DFT results

SiC (Cm, #8) was studied in DFT-LDA, where its enthalpy of formation equals 0.45 eV/atom. Measurements on SiC (β, cubic, F-43m) find a formation enthalpy of -0.338 eV/atom (298 K).

Within r2SCAN meta-GGA, PbCd4S5 (C2/m) is found to have an enthalpy of formation of -0.73 eV/atom.

Within DFT (PBEsol), Cs2NaAlH6 (Fm-3m, #225) is found to have an enthalpy of formation of -0.30 eV/atom.

Within MS2, ordered In0.5Ga0.5As (Cm, #8) (remark: doubtful: it includes the strain energy of another functional's geometry) is found to have an enthalpy of formation of -0.27 eV/atom.

Mn2CoNi2 (I4mm) was studied in DFT (PBEsol) (remark: doubtful), where its enthalpy of formation equals 0.02 eV/atom.

Within SevenNet-l3i5 (machine-learned potential), ZrSi3O8 (Fmm2, #42) is found to have an enthalpy of formation of -2.86 eV/atom.

Within DFT (PBE), PbGe3 (R3m, #160) is found to have an enthalpy of formation of 0.18 eV/atom.

Within DFT (PBEsol), TaVSiGe (Pmm2, #25) is found to have an enthalpy of formation of -0.28 eV/atom.

Within DFT (PBE), Ni3Si (Fm-3m, #225) is found to have an enthalpy of formation of -0.37 eV/atom. In the lab, Ni3Si (L12, Pm-3m) shows a formation enthalpy of -0.3848 eV/atom.

Within MACE-MPA-0 (machine-learned potential), BaCaRuO4 (I4mm, #107) is found to have an enthalpy of formation of -2.13 eV/atom.

TaNbMoSi6 (P2, #3) was studied in DFT-LDA (remark: doubtful: it includes the strain energy of another functional's geometry), where its enthalpy of formation equals -0.57 eV/atom.

Within r2SCAN meta-GGA, ScPb2NbO6 (Pmm2, #25) (remark: doubtful: it includes the strain energy of another functional's geometry) is found to have an enthalpy of formation of -2.50 eV/atom.